When a T-phase (P42/nmc) HfO$_{2}$ (001) film with 6 layers of metal ions and vacuum on both sides (indexed on a 3.6 × 3.6 × 5.2 Å cell, 2×1 cell, bare) is calculated with r2SCAN+rVV10 (remark: the same calculation in HSE06 missed its lab check; it may have no barrier to the lower form; only metastable; the k-mesh can miss a band edge), the depth of the bulk valence band maximum below the average of the two surface vacuum levels is 8.30 eV.

We ran r2SCAN+rVV10 on a free-standing (211) film of 2 cation layers cut from antipolar orthorhombic (Pbca) Hf0.5Zr0.5O2 (indexed on a 10.0 × 5.2 × 5.1 Å cell, Hf and Zr in alternate planes, bare) (remark: not checked against measurements; it may have no barrier to the lower form; only metastable; the k-mesh can miss a band edge) and found that its E$_{vac}$ − E$_{VBM}$ at the surface with the higher E$_{vac}$ is 6.96 eV, its ionisation potential referenced to the lower of the two faces' vacuum levels is 6.92 eV, its electron affinity of the surface with the higher vacuum level is 2.88 eV, its electron affinity (EA) on the lower-vacuum-level side is 2.84 eV and its theoretical band gap E$_{g}$ (counting any surface states) is 4.08 eV.